V$_{4}$Co$_{5}$Sb$_{5}$ (No. 82), -1% biaxial strain in the (100) plane; WC (remark: doubtful); directional harmonic mean hole mass ⟨1/m$_{h}$*⟩⁻¹ 1.635 m_0